{"formula": "Pd6Ag2Ge", "sg": "P-62m", "case": "neutral Ag-on-Pd antisite (13-fold site), 27-atom cell, from the pure elements", "xc": "PBEsol", "defect formation enthalpy ΔHf [eV]": 0.01}
{"formula": "Cu₃PS₄", "sg": "Pmn2₁", "xc": "GW (G₀W₀@r2SCAN)", "computed largest Eg near the Fermi energy [eV]": 1.851, "computed E_gap (HOMO-LUMO) [eV]": 1.851}
{"formula": "NbMoGe₄", "sg": "C2/m", "xc": "HSE06", "remark": "doubtful: it includes the strain energy of another functional's geometry", "enthalpy of formation [eV per atom]": -0.24}
{"formula": "Ba₂YbReO₆", "sg": "Fm-3m", "xc": "rev-vdW-DF2", "average DOS within approximately ±0.4 eV of the Fermi level [states/eV per atom]": 0.518}
{"formula": "AuAlS₂", "sg": "C2/c", "case": "(001) surface, 11.7 Å film", "xc": "HSE06", "computed smallest direct gap [eV]": 2.736}
{"formula": "Al2SnWO8", "sg": "Cm", "case": "neutral Al interstitial, 36-atom cell", "xc": "LDA", "remark": "doubtful", "net μ_spin per cell [μB]": 0.000, "largest local magnetic moment (spin contribution) [μB]": 0.001}
{"formula": "Zr₃NbSi₄C₈", "sg": "Pm", "case": "boron dopant on a carbon site (B_C) (site 1 of 8), 1 in 16", "xc": "HSE06", "average DOS within approximately ±0.4 eV of the Fermi level [states/eV per atom]": 0.128}
{"formula": "Ta₄Pt", "sg": "I4/m", "xc": "EAM (force field)", "incompressibility [GPa]": 189}
{"formula": "ScMo₅", "sg": "Cmmm", "case": "neutral missing scandium atom (v_Sc), 36-atom cell", "xc": "HSE06", "average DOS within approximately ±0.4 eV of the Fermi level [states/eV per atom]": 0.594}
{"formula": "ilmenite-type LiNbO3", "sg": "R-3", "xc": "M08-SO", "computed energy band gap [eV]": 8.72, "expt.": "LiNbO3 (R3c): optical gap 3.72 eV (single crystal, undoped)"}
{"formula": "anatase TiO2", "sg": "I41/amd", "case": "Bi substituting for Ti, 1 in 10", "xc": "optB86b-vdW", "remark": "doubtful: it includes the strain energy of another functional's geometry", "energy of substitution [eV]": 7.70}
{"formula": "YPt₃P", "sg": "Pm", "case": "selenium dopant on a phosphorus site (Se_P), 1 in 6", "xc": "PBEsol", "energy of substitution [eV]": 1.88}
{"formula": "Zr₂Ti₃C₄N", "sg": "Immm", "xc": "PBEsol", "average DOS within approximately ±0.4 eV of the Fermi level [states/eV per atom]": 0.210, "energy of mixing ΔE_mix (reference states: Ti₅C₄N and Zr₅C₄N, both in space group Immm) [meV per atom]": 63.12}
{"formula": "TaRhP", "sg": "Pnma", "xc": "r²SCAN", "enthalpy of formation [eV per atom]": -0.86}
{"formula": "Y₅PdTe₄", "sg": "I4/m", "case": "(110) surface, 13.4 Å film", "xc": "r2SCAN+SOC", "average DOS within approximately ±0.2 eV of the Fermi level [states/eV per atom]": 0.736}
{"formula": "Sr₄Sb₂O", "sg": "I4mm", "case": "(100) surface, 4.9 Å film", "xc": "SCAN+rVV10", "valence band maximum below the vacuum level [eV]": 2.58}
{"formula": "LaNiRhSn₂", "sg": "P4/nmm", "case": "(100) surface, 4.4 Å film", "xc": "r2SCAN+rVV10", "work function φ [eV]": 4.01}
{"formula": "Sc₄SiAsS₂", "sg": "P2/m", "case": "phosphorus dopant on an arsenic site (P_As), 1 in 4", "xc": "r2SCAN-L", "average DOS within approximately ±0.4 eV of the Fermi level [states/eV per atom]": 0.287}
{"formula": "Sc₂Ir₃Ga", "sg": "P-3m1", "case": "(10-10) surface, 3.8 Å film", "xc": "HSE06", "remark": "doubtful: it includes the strain energy of another functional's geometry", "surface energy γ [J/m²]": 2.29}
{"formula": "Ca3Cu2Mn2Sb4", "sg": "P-3m1", "case": "neutral Sb-on-Ca antisite (9-fold site), 33-atom cell, from the pure elements", "xc": "PBEsol", "defect formation enthalpy ΔHf [eV]": 3.33}
{"formula": "PdAgF4", "sg": "C2/m", "case": "(100) surface, 7.1 Å film", "xc": "HSE06", "average DOS within approximately ±0.2 eV of the Fermi level [states/eV per atom]": 0.107}
{"formula": "CoAg₃Cu₂", "sg": "C2/m", "xc": "MACE-MPA-0 (machine-learned potential)", "incompressibility [GPa]": 107}
{"formula": "NaAg₃ZrSeS₃", "sg": "R3m", "xc": "PBEsol", "CBM effective mass [m0]": 0.29}
{"formula": "Ta₂NiSi₂", "sg": "C2/m", "xc": "MACE-MPA-0 (machine-learned potential)", "incompressibility [GPa]": 233}
{"formula": "Zr₅Sn₄", "sg": "P6₃/mcm", "case": "hafnium dopant on a zirconium site (Hf_Zr) (7-fold site), 1 in 20", "xc": "r²SCAN", "average DOS within approximately ±0.4 eV of the Fermi level [states/eV per atom]": 0.546}
{"formula": "CeRuSi3", "sg": "I4mm", "case": "(100) surface, 4.1 Å film", "xc": "PBEsol", "work function φ [eV]": 4.37}
{"formula": "LiAgCl₂", "sg": "P-4m2", "xc": "TASK", "computed largest Eg near the Fermi energy [eV]": 4.396, "computed E_gap (HOMO-LUMO) [eV]": 4.396}
{"formula": "Ti3Mo13", "sg": "Amm2", "case": "neutral Mo vacancy (site 4 of 7), 32-atom cell", "xc": "r²SCAN", "average DOS within approximately ±0.4 eV of the Fermi level [states/eV per atom]": 0.736}
{"formula": "Ti₃SnH", "sg": "Pm-3m", "case": "neutral tin-on-titanium antisite (Sn_Ti), 35-atom cell, from the pure elements", "xc": "PBEsol", "defect formation enthalpy ΔHf [eV]": 0.76}
{"formula": "TaPd₂", "sg": "Immm", "case": "(100) surface, 4.3 Å film", "xc": "HISS+SOC", "average DOS within approximately ±0.2 eV of the Fermi level [states/eV per atom]": 0.479}
{"formula": "La₂Ni₂AsP", "sg": "P-6m2", "case": "(11-20) surface, 8.1 Å film", "xc": "PBEsol", "surface energy γ [J/m²]": 1.43}
{"formula": "Ba₂HgAsSb", "sg": "P2₁/m", "case": "(100) surface, 15.3 Å film", "xc": "PBEsol", "valence band maximum below the vacuum level [eV]": 3.06}